We ran HISS on the (110) surface of cubic AlCuCoRu [No. 216] (4.1 Å thick film) (remark: doubtful: it includes the strain energy of another functional's geometry) and found that its surface energy per unit area is 1.50 J/m^2.
We ran PET-MAD-S 1.6 (machine-learned potential) on monoclinic Mo2BiYN6 [No. 15] and found that its G_VRH is 36.06 GPa, its E_VRH is 92.08 GPa, its frequency of the highest optical mode at Γ in the computed cell is 1008 1/cm, its ΔH_mix relative to YMoN3 (C2/c) and BiMoN3 (C2/c) is -11.85 meV atom⁻¹, its polycrystalline Poisson's ratio ν (Hill average) is 0.277 and its polycrystalline P-wave velocity is 4.357 km s⁻¹.